Calculated properties

DFT-r2SCAN run on bcc Mo Σ5 (210)[001] symmetrical tilt grain boundary with Pd impurity, on a Mo site at a distance of 0.3 Å from the grain boundary plane, 1 solute atom per 0.89 nm² of boundary (remark: this method missed its lab check) finished: energy change on moving the solute from a substitutional site in bulk Mo to the segregation site = -1.01 eV